Ba2HfPtO6 [Fm-3m] by MS0 -> hole effective mass mh* harmonically averaged over directions 2.000 m₀
ordered AlSnSe1.5S0.5 [Fmm2] by LAK -> DOS near EF (about ±0.4 eV) 0.284 states/eV per atom
hcp Hf [P63/mmc], +1% biaxial strain in the (10-10) plane, other dimensions held by PBEsol (remark: without LO-TO splitting) -> highest Γ-point phonon frequency 95 1/cm
ordered Cd0.25Hg0.5Zn0.25Te [Cm] by PBEsol -> K0 43 GPa
Ga3NP2 [I-4m2], -3% uniaxial strain along [001], other dimensions held by r2SCAN -> average nearest-neighbour interatomic distance 2.171 angstrom, minimum distance from N to its nearest neighbors 2.055 angstrom, distance from N to its farthest first-shell neighbor 2.055 angstrom
SrBi2TiO6 [R3], at 4 gigapascals by r2SCAN -> a-axis length 5.869 angstrom, length of lattice vector c 14.28 angstrom, crystal density 7.596 g/cm^3, average nearest-neighbour interatomic distance 2.076 angstrom, mean Ti-site bond distance (CN = 6) 1.999 angstrom
Rb2AsF5 [I4mm], at the lattice parameters of Cs2AsF5 by PET-MAD-S 1.6 (machine-learned potential) -> lowest ω_opt(Γ) (< 0 if imaginary) -27.48 1/cm
Cu2CdTiS4 [I-42m] by HSE06 -> calculated smallest valence-to-conduction band gap at the same k-point 1.858 eV
La2AlSi [Amm2] by PBEsol -> DOS near EF (about ±0.2 eV) 0.933 states/eV per atom, mean Fermi speed 2.602 10⁵ m/s, polycrystalline shear modulus in the Voigt-Reuss-Hill approximation 22.32 GPa, isotropic Young's modulus in the Voigt–Reuss–Hill (VRH) scheme 59.24 GPa, isotropically averaged Drude plasma energy 3.054 eV, ρ0λ averaged over transport directions 17.01 10⁻¹⁶ Ω m²
V2Nb2CN3 [Amm2] by r2SCAN -> mean atomic volume 9.9 Å³/atom
Cr4Ir3Rh [I4/mmm] by PET-OMat-S (machine-learned potential) -> Debye characteristic temperature from elastic data 459.8 K
Ti2SnSe6 [P-3m1] by rVV10 -> C33 40.78 GPa, C44 9.37 GPa, ν (Hill average) 0.276
NbSn2S6 [R-3] by r2SCAN+D3(BJ) -> lowest ω_opt(Γ) (< 0 if imaginary) -82.52 1/cm
CoNi2 [I4/mmm], (001) biaxial strain, ε = -0.5% by r2SCAN -> DOS near EF (about ±0.2 eV) 0.816 states/eV per atom, mean Fermi speed 3.973 10⁵ m/s, near-EF spin polarization -63.82 %, max. atomic spin moment ms 1.974 μB, elastic strain energy 0.503 meV per atom, direction-averaged in-plane stress σip (positive for tension) -1.637 GPa
Cs2KRbAg2Sb2 [Pm] by PET-OMAD-S (machine-learned potential) -> mean atomic volume 37.7 Å³/atom
CaMgTi2O6 [R3] by SOGGA -> heat of formation -3.08 eV atom⁻¹
Mg2AgZn2Hg [C2/m], (001) biaxial strain, ε = +1.5% by BEEF-vdW (remark: doubtful) -> elastic strain energy 3.093 meV per atom
PdSnTe2 [R-3m] by LDA -> DOS near EF (about ±0.2 eV) 0.541 states/eV per atom, mean Fermi speed 8.496 10⁵ m/s
SrCaZnAs2 [Cmc21], (100) biaxial strain, ε = -0.8% by PET-OMAD-S (machine-learned potential) -> elastic strain energy 0.794 meV per atom, direction-averaged in-plane stress σip (positive for tension) -0.641 GPa
Y4SbAs3 [Pm-3m] by PET-OMAD-S (machine-learned potential) -> mean atomic volume 25.1 Å³/atom
Mn2Fe2Ni [I4mm], +0.5% strain applied along the [001] axis by HSE06 -> calculated E_gap 0.00 eV
ScAlF6 [R-3] by PBEsol -> static dielectric constant ε0 6.0
SrPtSiGe2 [Fmm2] by PBEsol -> mean atomic volume 19.5 Å³/atom
BaFe2SbAs [I4mm] by PET-OMat-S (machine-learned potential) (remark: without LO-TO splitting) -> highest Γ-point phonon frequency 275 1/cm